First-principles data

compound, functional, remark, ρ (insulator) [g/cc], relative permittivity of the insulating film at optical frequencies
amorphous Dy0.8Si0.2O1.6/GaN interface, r²SCAN, a learned potential made the glass, 7.271, 3.515